Crystal & Method & Remark & Energy barrier for the surface reaction from the adsorbed initial state [eV] & Ea,app (from the gas-phase reactant) [eV] \\
\hline
the reaction Si(CH3)3(OC(CH3)(CHC(CH3)(O)))* → Si(CH3)2(OC(CH3)(CHC(CH3)(O)))* + CH3* on Mo(110) & r2SCAN+rVV10//rev-vdW-DF2 & the same calculation in rev-vdW-DF2 missed its lab check; it probably has a faster way to split; only an estimate, as no saddle converged & 0.32 & -3.44 \\